When the reaction O-Zr(NEtMe)3* + H2 → O-ZrH(NEtMe)2* + HNEtMe (co-reactant's ligand exchange; following O-H* + Zr(NEtMe)4 → O-Zr(NEtMe)3* + HNEtMe; the grafted Zr is bonded to one O and one OH of the surface) on α-cristobalite SiO2(101) with 4.9 single silanols per nm² (1.63 nm² cell) is calculated with transition-state theory on r²SCAN+rVV10 (remark: this method missed its lab check on barriers; a barrierless path may exist; the products lie above the transition state), the log10 of the reaction rate per free site (s⁻¹) from the gas phase at 1 Torr and 100 °C is -8.8, the log10 of the reaction rate per free site (s⁻¹) from the gas phase at 1 Torr and 200 °C is -6.1, the log10 of the reaction rate per free site (s⁻¹) from the gas phase at 1 Torr and 300 °C is -4.4 and the log10 of the reaction rate per free site (s⁻¹) from the gas phase at 1 Torr and 400 °C is -3.2.